{"formula": "H2S adsorbed on bare Au(111)", "case": "coverage 0.86 per nm², intact", "xc": "r2SCAN+rVV10", "remark": "the real surface's reconstruction is left out", "shortest S-Au bond length between adsorbate and surface [angstrom]": 2.65, "largest S-H bond length change, adsorbed minus free molecule [angstrom]": 0.005}